Computed values

clean germanium (100) with p(2×2) buckled dimers versus amorphous SiO<sub>2</sub> with OH groups at a density of 4.1 nm⁻², initial uptake of methylsilane with no inhibitor, precursor at 10 Pa | transition-state theory on r2SCAN+rVV10 (no better than guessing on published processes) (remark: this method missed its lab check on sticking probabilities; first steps on ideal surfaces, not a film's selectivity; one patch of a glass that a learned potential made; the slab has a lower form; this approach missed its lab check on selectivity) | log10 S at 400 °C (S being the uptake rate on bare Ge divided by that on SiO<sub>2</sub>): 6.9